{"formula": "vacant Si site near the interface between a pseudomorphic Si0.5Ge0.5 layer and its Si(001) substrate", "case": "3.5 Å from interface 1 on the Si0.5Ge0.5 side, at a site with 2 Ge and 2 Si nearest neighbours", "xc": "DFT (r2SCAN)", "remark": "one site in one model; shallow levels aren't counted", "stable charge with the Fermi level at the VBM of Si0.5Ge0.5 [e]": 0.00, "stable charge with the Fermi level at the CBM of Si0.5Ge0.5 [e]": -2}